Formula & Symmetry & Method & Atomic volume [Å3/atom] \\
\hline
CuSbS3 & C2/m & BEEF-vdW & 27.0 \\
ScAg$_3$As$_2$O$_8$ & C2/m & rMS-RPBEl & 14.4 \\